{"compound": "In2Ga3BAs6", "space_group": "Pmm2", "method": "HISS", "theoretical width of the largest electronic gap close to E_F [eV]": 1.042, "theoretical electronic gap between occupied and empty levels [eV]": 1.042}
{"compound": "CsRbLa2O4", "space_group": "P-6m2", "system": "Va_Cs (q = 0), periodic cell with 32 atoms", "method": "HSE06 hybrid DFT", "theoretical electronic gap between occupied and empty levels [eV]": 0.000, "net magnetic moment of the simulation cell (spin only) [Bohr magnetons]": 1, "maximum local spin moment [Bohr magnetons]": 0.088}
{"compound": "Cs3ClBr2 (10-10)", "space_group": "P-3m1", "system": "thickness t = 13.0 Å", "method": "r2SCAN+SOC", "remark": "doubtful: it includes the strain energy of another functional's geometry", "surface formation energy [J m-2]": 0.27}
{"compound": "Pb2HgS3 (100)", "space_group": "C2/m", "system": "thickness t = 18.0 Å", "method": "r2SCAN+SOC", "surface formation energy [J m-2]": 0.34}
{"compound": "V6CoPd", "space_group": "Pm-3", "method": "DFT-LDA", "density of electronic states g(E) within roughly 0.4 eV on either side of the Fermi level [states/eV per atom]": 1.292}
{"compound": "r-BN", "space_group": "R3m", "system": "O substituting for N, 1 in 32", "method": "rVV10", "ΔE_sub [eV]": 1.38}
{"compound": "Ga6Al2NP7", "space_group": "Pm", "system": "Va_Ga (q = 0) (site 4 of 6), periodic cell with 32 atoms", "method": "rMS-RPBEl", "remark": "doubtful: the moment doesn't fit the electron count, so bands are partly filled on this k-mesh", "net magnetic moment of the simulation cell (spin only) [Bohr magnetons]": 1.667, "maximum local spin moment [Bohr magnetons]": 0.536}
{"compound": "HfPdSb (010)", "space_group": "Pnma", "system": "thickness t = 6.5 Å", "method": "BLYP", "E_vac − E_F [eV]": 3.70}
{"compound": "TaTi2SiC4", "space_group": "P3m1", "method": "TASK", "density of electronic states g(E) within roughly 0.4 eV on either side of the Fermi level [states/eV per atom]": 0.209}
{"compound": "AgSn2Bi", "space_group": "P21/m", "system": "(001) surface, 11.1 Å film", "method": "HSE06 hybrid DFT", "theoretical energy gap [eV]": 0.00}
{"compound": "GeSc2Te4", "space_group": "I-4m2", "system": "(100) surface, 8.8 Å film", "method": "DFT-LDA", "remark": "doubtful: it includes the strain energy of another functional's geometry", "surface formation energy [J m-2]": 0.42}
{"compound": "HfZrVS6", "space_group": "R3", "system": "sheet, 2 layers", "method": "r2SCAN+D3(BJ)", "average nearest-neighbour interatomic distance [Å]": 2.437, "geometric thickness (center to center of the outermost atoms) [Å]": 8.620, "mean interlayer distance [Å]": 5.765}